We ran PET-MAD (a learned potential) on C migration along the Si¹⁺–Si¹⁺–O path at the Si(110)/SiO2 interface (model D, entry 20, d(Si–Si) = 2.33 Å, ∠Si–O–Si = 130°) and found that its formation energy E_f relative to the atom in bulk crystalline Si is 4.60 eV and its migration barrier is 0 eV.
When the Al-on-Si substitution with 6 Ti and 1 Si neighbours in the film of the a-Ti0.50Si0.50-on-Si contact (site 4, sample 6) is calculated with a tunnelling model on r2SCAN (VASP, unrelaxed), the log₁₀[ρc/(Ω cm²)] is -8.70.
When O* on the Au(111)-supported Al monolayer with +3% applied strain is calculated with PET-MAD (a learned potential), the E_ads(O) at 1/4 ML is -5.51 eV, the differential O adsorption energy from 1/4 to 1/2 ML is -6.15 eV, the differential O adsorption energy from 1/2 to 1 ML is -6.83 eV and the ω⊥ of adsorbed O at θ = 1/4 ML is 400 cm⁻¹.
When C hopping along NH(for O)-Si⁴⁺-O at a Si(001)/SiO2 interface, model A (around 28: Si-O-Si 148° and 148°) is calculated with r2SCAN (VASP, relaxed), the final-state energy relative to the initial state of the hop is 0.927 eV and the migration barrier is 2.62 eV.
We ran r2SCAN (VASP, relaxed) on P for Ge in plane 1 (site 3, with 2 Ti and 3 Ge as neighbours) at a contact of amorphous Ti0.50Ge0.50 on Ge, sample 1 and found that its E_seg (bulk → site) is -0.838 eV, its electron Schottky barrier shift ΔφBn is -0.145 eV and its extra volume due to the impurity atom is -3.06 Å3.
When atomic oxygen on a +5% strained Ni(111) surface is calculated with BEEF-vdW (Quantum ESPRESSO), the E_ads(O) at 1/4 ML is -2.41 eV, the differential O adsorption energy from 1/4 to 1/2 ML is -1.65 eV, the differential O adsorption energy from 1/2 to 1 ML is -0.433 eV and the ω⊥ of adsorbed O at θ = 1/4 ML is 418 cm⁻¹.
We ran BEEF-vdW (Quantum ESPRESSO) on O2 on -3%-strained Os(0001) at an oxygen coverage of 1/2 ML and found that its E_act (O2 diss.) is 0.21 eV and its energy change on dissociative chemisorption of O2 is -2.68 eV.
We ran BEEF-vdW (VASP, free layers: 2, k points: 12, layers: 4) on oxygen on the (0001) face of cobalt and found that its E_ads(O) at 1/4 ML is -2.44 eV and its adsorbate-induced work function change at 1/4 ML is 0.80 eV.
We ran HSE06 (our DFT code) on O2 on 1 ML Ru/Re(0001) at an oxygen coverage of 3/4 ML and found that its E_act (O2 diss.) is 0.80 eV, its energy change on dissociative chemisorption of O2 is -3.33 eV and its work function of the surface without the incoming O2 is 6.65 eV.
We ran r2SCAN (our DFT code, relaxing) on the Ru (10-11) grain boundary with substitutional O at the loose site and found that its energy of segregation per defect is -0.38 eV, its GB energy is 0.13 J m-2, its excess volume ΔV/A is 1.01 angstrom and its specific resistance AR is 1.049 fΩ m².
We ran PET-MAD (a learned potential, repeats: 2x2x1) on Xe migration along the O–Si⁴⁺–O path in a-SiO2 (model A, around site 60, Si–O–Si angles 133° and 140°) and found that its formation energy E_f relative to the atom in bulk crystalline Si is -6.94 eV and its final-state energy relative to the initial state of the hop is 0.687 eV.
When the insertion of Al(NH2) into H3Ge-NHSiH3 is calculated with OrbMol (a learned potential, on PBE0 structures), the binding energy of the pre-reaction complex is 20.10 kJ/mol, the energy barrier of the insertion reaction is 35.69 kJ/mol and the net energy change from reactants to products is -198.92 kJ/mol.